Simulation summary

According to r²SCAN ΔSCF on r²SCAN+rVV10 geometries, a surface Rh atom (bonded to H and 9 Rh, and to Si of the adsorbate; 0.1 Å above the adsorbate-free surface's top heavy atom; one of 3 alike) beside the adsorbed product of the step SiH3* → SiH2* + H* (earlier: SiH4 dissociates at its bond to H) on adsorbate-free Rh(111) (coverage 1.01 × 10¹⁴ cm⁻²) (remark: its lab check passed, but had no case like this; two H had left the Si atom beforehand, which the equation doesn't show; the product may have lower forms) has a core-level Rh 3d5/2 binding energy (from the Fermi level, calibrated to one measured line) of 306.99 eV, a core-level Rh 3d5/2 binding-energy shift (relative to the substrate's own line) of -0.23 eV, an initial-state part of the Rh 3d5/2 shift (relative to the substrate's own line) of -0.45 eV and a final-state (screening) part of the Rh 3d5/2 shift (relative to the substrate's own line) of 0.22 eV.